Computed values

Ca2NiTe4O10Cl2 (space group P-1) / r2SCAN+U / calculated energy band gap 3.47 eV
Li3Y(BO3)2 (space group P2_1/c), at 600 K / r2SCAN / κL along a in a single 100 nm grain 2.1 W/m-K / b-axis lattice thermal conductivity of a single 100 nm grain 1.6 W/m-K / κL ∥ c (within one 100 nm grain) 1.8 W/m-K
arsenopyrite-type cobalt diantimonide, holes / HSE06 + SOC / thermoelectric power at 600 K and a carrier density of 1e+18 cm⁻³ 6 μV/K / thermoelectric power at 600 K and a carrier density of 1e+19 cm⁻³ 7 μV/K / thermoelectric power at 600 K and a carrier density of 1e+20 cm⁻³ 18 μV/K / thermoelectric power at 600 K and a carrier density of 1e+21 cm⁻³ 44 μV/K
Hf7TiO16 (space group P1) / r2SCAN / per-axis rms displacement of Hf atoms from equilibrium at 298 K 0.055 Å / per-axis rms displacement of Ti atoms from equilibrium at 298 K 0.069 Å / per-axis rms displacement of O atoms from equilibrium at 298 K 0.071 Å
ZnC8O4F4·4H2O (space group P-1) / r2SCAN and r2SCAN+rVV10 / max. polar LO freq. 3758 1/cm
Sr2CaSnSe4 (space group P2/m), electrons / HSE06 + SOC / thermoelectric power at 600 K and a carrier density of 1e+18 cm⁻³ -573 μV/K / thermoelectric power at 600 K and a carrier density of 1e+19 cm⁻³ -380 μV/K / thermoelectric power at 600 K and a carrier density of 1e+20 cm⁻³ -212 μV/K / thermoelectric power at 600 K and a carrier density of 1e+21 cm⁻³ -77 μV/K
Hf2S (space group P63/mmc) / r2SCAN / thermal pressure slope ∂Pth/∂T along a at room temperature 2.5 MPa/K / thermal pressure coefficient along the b axis at room temperature 2.5 MPa/K / thermal pressure slope ∂Pth/∂T along c at room temperature 3.7 MPa/K
K4IrO4 (space group C2/m) / r2SCAN and HSE06 / max. polar LO freq. 689 1/cm
Cu2InGaS4 (space group I-42m), holes / r2SCAN + SOC (remark: The undoped crystal's own electrons and holes change the coefficient by 10 μV/K or more up to 10¹⁸ per cm³ at 600 K and up to 10¹⁹ at 900 K, and the second set's often at heavier doping and lower temperature too. Those values, of which some even have their sign reversed, hang on the gap, and on giving electrons and holes the same relaxation time. r2SCAN usually makes a gap too narrow. HSE06 gives these bands a gap of 1.42 eV) / peak thermoelectric power factor per relaxation time at room temperature 14 ×10¹⁰ W/(m K² s) / peak thermoelectric power factor per relaxation time at 600 K 44 ×10¹⁰ W/(m K² s) / peak thermoelectric power factor per relaxation time at 900 K 72 ×10¹⁰ W/(m K² s)
CaAgP (space group Pnma) / r2SCAN / frequency of the most intense IR-active phonon 231 1/cm / infrared intensity IIR of the strongest IR-active phonon 438 km/mol / infrared intensity sum 1303 km/mol / max. polar LO freq. 295 1/cm
CsZr2(AsO4)3 (space group R-3c) / r2SCAN / rms vibrational amplitude of oxygen in the c direction at 298 K 0.115 Å / rms vibrational amplitude of oxygen in a direction perpendicular to c at 298 K 0.127 Å
BaCaZnBi2 (space group Cmc2_1) / r2SCAN+rVV10 and r2SCAN (remark: signs depend on the cell's orientation) / piezoelectric stress coefficient e15 0.13 C/m² / piezoelectric stress coefficient e24 0.25 C/m² / piezoelectric stress coefficient e31 0.38 C/m² / piezoelectric stress coefficient e32 0.53 C/m² / piezoelectric stress coefficient e33 -0.71 C/m²